1. Bi14WO24 in P1, no. 1, (11-2) slab: r2SCAN surface energy 0.25 J/m²